DFT results

Within RPBE//rev-vdW-DF2, the reaction Ni(tmeda)Cl2* → Ni(tmeda)Cl* + Cl* on Ni/Si-terminated NiSi(111) (tmeda: tetramethylethylenediamine) (remark: this method puts whole depositions too far uphill; may be bound too weakly, as this method favours another spin) is found to have a reaction energy relative to isolated adsorbed species, without coadsorbate interactions of -1.81 eV.
Within HSE06 (partly with r2SCAN force constants) + T-matrix and Boltzmann transport, a fluorine interstitial defect in alpha-Al<sub>2</sub>O<sub>3</sub> (R-3c, no. 167) (charge -1, no free-carrier scattering, 1e20 defects/cm³, averaged over directions) (remark: the same calculation in r2SCAN missed its lab check on dopants that give free carriers; the defect's scattering is probably a little low) is found to have a drop in κ<sub>lat</sub> at T = 300 K of 16 % and a Δ(1/κ) at 300 K of 5.1 m K/kW.
Within rev-vdW-DF2, the reaction Me-amd* + O* → CH3NC(CH3)NCH2* + OH* on Ru(10-15) (Me-amd: N,N'-dimethylacetamidinate) (remark: this method missed its lab check) is found to have an activation barrier with respect to the separately adsorbed reactants of 1.62 eV.
an O vacancy close to the interface between Al<sub>2</sub>O<sub>3</sub> and the cation-terminated (001) surface of In<sub>0.5</sub>Ga<sub>0.5</sub>As (0.1 Å into the In0.5Ga0.5As from interface 1, the upper cation-terminated (001) face of In0.5Ga0.5As against Al2O3, total charge 0, reaction: the O vacancy + H2 → 2 H on its cations) was studied in HISS (remark: one path at one site in one model; an end point may not be fully relaxed; not checked against measurements), where its forward barrier height equals 2.16 eV, its reverse barrier equals 0.99 eV and its energy of reaction (final minus initial state) equals 1.16 eV.
Within r2SCAN + T-matrix and Boltzmann transport, a boron atom occupying a phosphorus lattice site in 3C-GaP (charge -2, no free-carrier scattering, 1e20 defects/cm³) (remark: this method missed its lab check on dopants that give free carriers; the defect's scattering is probably a little low) is found to have an average rate of phonon scattering by defects at 0.5 THz of 0.0014 ns⁻¹, an average rate of phonon scattering by defects at 1 THz of 0.028 ns⁻¹, an average rate of phonon scattering by defects at 1.5 THz of 0.14 ns⁻¹, an average rate of phonon scattering by defects at 2 THz of 0.76 ns⁻¹ and an average rate of phonon scattering by defects at 3 THz of 23 ns⁻¹.
Within r2SCAN+rVV10, polar orthorhombic (Pca21) ZrO<sub>2</sub> with Ce on 6.25% of the cation sites (clamped to the polar phase's (111) plane at +2% biaxial strain, in its own lowest orientation, one quasi-random Zr30Ce2O64 cell) (remark: not checked against measurements) is found to have a short lattice constant of the pseudocubic cell of 5.132 Å, an intermediate-length cell edge in the pseudocubic setting of 5.144 Å and a longest pseudocubic lattice constant of 5.335 Å.
Within rev-vdW-DF2//r2SCAN+rVV10, the reaction Co* + 2 Cl* + 2 H2(g) → Co vacancy + CoH2(g) + 2 HCl(g) at a top Co atom (originally bonded to 5 Cl) on CoCl2(10-14) (1.49 nm² cell) (remark: r2SCAN+rVV10 missed its lab check on which materials etch; its electronic state is in doubt) is found to have an energy of the overall reaction per atom removed of 5.38 eV.
orthorhombic WI<sub>2</sub> (Cmce, no. 64) was studied in rev-vdW-DF2 (remark: not checked against measurements), where its ΔH<sub>f</sub>(298 K) from W(s) and I2(g, 1 bar), harmonic approximation equals -0.415 eV per atom.